ScAl (Pm-3m), free-standing 1.01 nm diameter [110] nanowire, 20 atoms per repeat, as Al10Sc10
functional: PBEsol on rescaled r²SCAN geometries
remark: this method missed its lab check on elements' work functions
work function Φ: 3.53 eV